Calculations on the zirconium hafnium aluminum carbide ZrHf3Al2C2 (P3m1, no. 156) with r²SCAN+rVV10 yield a density of states within about 0.2 eV of the Fermi level of 0.292 states/eV per atom.
Calculations on intermetallic Y2PtZn (Amm2, no. 38) with DFT (PBEsol) yield a density of states within about 0.2 eV of the Fermi level of 0.794 states/eV per atom, a mean Fermi velocity of 3.164 10⁵ m/s, a shear modulus (Hill average) of 24.76 GPa, a Young's modulus (Hill average) of 67.80 GPa, a Drude plasma energy (mean over directions) of 3.576 eV and a resistivity times mean free path, ρλ (mean over directions) of 15.82 10⁻¹⁶ Ω m².
Calculations on CaRu2Al3 (P4/mmm) with OFR2 yield a density of states within about 0.2 eV of the Fermi level of 0.536 states/eV per atom.
With DFT (PBEsol), we obtain for intermetallic MgZrAg (P4/nmm, no. 129) a density of states within about 0.2 eV of the Fermi level of 0.398 states/eV per atom, a Drude plasma energy (mean over directions) of 4.773 eV, a Drude plasma energy (in the basal plane) of 4.987 eV, a Drude plasma energy (along c) of 4.312 eV, a resistivity times mean free path, ρλ (mean over directions) of 15.75 10⁻¹⁶ Ω m² and a resistivity times mean free path, ρλ (in the basal plane) of 15.05 10⁻¹⁶ Ω m².